Simulation summary

Within Boltzmann equation in r2SCAN+U, with Pt's mass set to 106, MnPdPt2O6 (Cmmm) (temperature: 300, mass of: Pt, mass: 106.0) is found to have a mean width of the phonons, as a share of their frequency, at 300 K by the Boltzmann equation in r2SCAN+U, with one element's mass changed of 0.95 %, a share of the lattice thermal conductivity that is tunnelling between modes at 300 K by the Boltzmann equation in r2SCAN+U, with one element's mass changed of 0.81 %, a share of the heat-carrying phonons' scattering that is by four-phonon collisions at 300 K by the Boltzmann equation in r2SCAN+U, with one element's mass changed of 8.1 % and a free path beyond which half of the heat is carried at 300 K by the Boltzmann equation in r2SCAN+U, with one element's mass changed of 111.4 nm.
Within r²SCAN, the (105) surface of HgZnSi2As4 (I-42m) is found to have a surface energy of 0.6 J/m².